r2SCAN+rVV10 with HSE06 band edges gives substitutional O on the Se site (OSe) in CdI2-type HfSe$_{2}$ (in the growth limit that most favours this defect) a formation energy (charge 0, Fermi level at VBM) of 0.63 eV.
r2SCAN with HSE06 band edges predicts that the Cu vacancy (VCu) in AgCuGa$_{2}$O$_{4}$ [P-6m2] (in the growth limit that most favours this defect) has a formation energy (charge 0, Fermi level at VBM) of 1.48 eV and a formation energy (charge -1, Fermi level at VBM) of 1.55 eV.